At the transition-state theory on ωB97M-V//r²SCAN+rVV10 level, tetrakis(dimethylamido)hafnium adsorbed on HfO2(-111) (monoclinic, hydroxylated, terminal OH 2.3/nm², bridging OH 2.3/nm²) (A = 1.31 nm², P = 10 Pa) (remark: not checked against measurements) shows a log10(θ) at adsorption-desorption equilibrium for the intact molecule, 250 °C, reactions ignored of 0.0.
At the RPBE//rev-vdW-DF2 level, C-O bond scission in adsorbed CO to give C* + O* on Al/Co-terminated CoAl(110) (remark: not checked against measurements) shows a ΔE_rxn (species adsorbed separately) of 0.87 eV.
According to PBE0-D3(BJ)//ωB97X-D3(BJ), the gas-phase reaction HN(CH3)2 + Si(OCH3)(OSiH3)3 → Si(OH)(OSiH3)3 + N(CH3)3 (second reactant: a molecular model of a methoxy group; surface modeled: silica) (remark: not checked against measurements) has a Δ‡H at 298 K (singlet PES, referenced to separated reactants) of 246.2 kJ/mol.
At the scalar-relativistic r²SCAN level, an isolated neutral Ca–Pt atom pair (lowest-energy state found, ratio of the interatomic potential to the unscreened nuclear repulsion) (remark: not checked against measurements; lacks spin-orbit coupling, which matters here) shows a screening function at an interatomic distance of 1 Å of 0.00639, a screening function at an interatomic distance of 1.1 Å of 0.00435, a screening function at an interatomic distance of 1.2 Å of 0.00292, a screening function at an interatomic distance of 1.3 Å of 0.00190, a screening function at an interatomic distance of 1.4 Å of 0.00118 and a screening function at an interatomic distance of 1.5 Å of 0.000667.
According to LC-ωPBE-D3(BJ)/SMD//B3LYP-D4 with no outer waters and a literature proton hydration energy, the aqueous equilibrium [Ce(NH3)(H2O)8]⁴⁺ ⇌ [Ce(NH3)(OH)(H2O)7]³⁺ + H⁺ (remark: the same calculation in ωB97M-V/SMD missed its lab check; the method's mean absolute error on like measurements is 4.1 log units) has a dissociation constant (pKa, 25 °C) of -7.6.
At the PBEsol level, a single W adatom at a close-packed step on vicinal Cu(100) (remark: the adatom is metastable, as it's lower once it enters or rearranges the surface; functionals disagree on its spin) shows a relative energy of the lower-edge step site (terrace = 0) of -0.815 eV.
According to r2SCAN, an In atom (bonded to 5 O; to 6 O without the defect; 2.35 Å from the defect) at an O vacancy holding one H (charge +1; as H on metal; the missing O was bonded to 2 In and 1 Zn; nearest metals Zn at 1.9 Å, In at 2.1 Å, In at 2.3 Å, Ga at 3.2 Å and Ga at 3.3 Å) in a-InGaZnO4 cooled at a rate of 270 × 10¹² K/s (remark: such values missed their lab check, which had only other elements; a learned potential made the glass) has a nuclear quadrupole interaction constant C_Q(¹¹⁵In) of 222 MHz and an electric field gradient asymmetry parameter of 0.40.
According to r²SCAN+rVV10 + SOC, the Se vacancy in free-standing monolayer 2H-WSe2 under 2% biaxial tensile strain (remark: such values missed their lab check) has a (0/-) acceptor level above the valence band of 1.22 eV, a (0/-) acceptor level below the conduction band of -0.05 eV and a defect level ε(0/-1) with respect to the vacuum level of -3.95 eV.
According to HSE06 on r²SCAN+rVV10 geometries, HfO2 (polar orthorhombic Pca2₁) doped with Cd on 9.38% of the cation sublattice and charge-balanced by vacancies on 4.69% of O sites (zero external stress, single Hf29Cd3O61 SQS cell, concerted ferroelectric switching by O migration across the cation layers via Pbcm) (remark: includes an atom's hop to another site) has a calculated band gap (at the transition state) of 4.6 eV.
At the DD-r²SCAN level, a Cr_Si center in 4H-silicon carbide (lowest-energy configuration for each charge state) (remark: not checked against measurements) shows a minimum principal component of the elastic dipole tensor for q = 0 (positive = expansive) of 3.4 eV, an intermediate principal elastic dipole component, charge 0 (sign convention: positive = expansive) of 4.9 eV and a largest principal value of the elastic dipole tensor in charge state 0 (positive for lattice expansion) of 4.9 eV.
According to r²SCAN+rVV10, a polar o-phase (Pca21) ZrO2 (101) film with 10 layers of metal ions and vacuum on both sides (polar c axis, bare surfaces, positive and negative faces defined by the polarization before relaxation) (remark: this method missed its lab check; the film left that phase as it relaxed, and what it became depends on the search) has a cation layer 1–2 spacing change vs. bulk (layer 1 at the positive polar face) of -27.2 %, a cation layer 2–3 spacing change vs. bulk (layer 1 at the positive polar face) of 20.6 %, a cation layer 3–4 spacing change vs. bulk (layer 1 at the positive polar face) of -16.7 %, a cation layer 4–5 spacing change vs. bulk (layer 1 at the positive polar face) of 14.4 %, a cation layer 5–6 spacing change vs. bulk (layer 1 at the positive polar face) of -14.3 % and a cation layer 6–7 spacing change vs. bulk (layer 1 at the positive polar face) of 14.4 %.
At the transition-state theory on RPBE//r²SCAN+rVV10 level, the reaction O-Hf(C5H5)(NMe2)2* + H2O → O-Hf(C5H5)(NMe2)(OH)* + HNMe2 (co-reactant's ligand exchange; following O-H* + HfCp(NMe2)3 → O-Hf(C5H5)(NMe2)2* + HNMe2; the grafted Hf is bonded to one O of the surface) on amorphous Ta2O5 with 4.7 OH/nm² (in-plane supercell area 1.27 nm²) (remark: r2SCAN+rVV10 missed its lab check on barriers; a higher saddle may lie on the way; a lower path may exist; one patch of a glass that a learned potential made; the barrier may be largely the molecule's release from another site; the products lie above the transition state) shows a log rate (base 10, s⁻¹ per free site) with the gas at 1 Torr as the initial state, at 100 °C of -4.7, a log rate (base 10, s⁻¹ per free site) with the gas at 1 Torr as the initial state, at 200 °C of -3.4, a log rate (base 10, s⁻¹ per free site) with the gas at 1 Torr as the initial state, at 300 °C of -2.5 and a log rate (base 10, s⁻¹ per free site) with the gas at 1 Torr as the initial state, at 400 °C of -1.9.